Calculated properties

r2SCAN run on Pd₁₆B₃(010) slab (space group C2/c) (remark: on (010), C nearest to Pd, O to B, at a higher saddle than the lowest, with the bond at 1.24 Å) finished: transition-state energy for splitting CO2 in r2SCAN = 0.72 eV
r2SCAN run on KY₂Bi₂₀Cu₁₂O₂₄Se₁₀(001) slab (space group P4mm) (remark: on the K side of (001), next to Cu) finished: transition-state energy for splitting CO2 in r2SCAN = -0.20 eV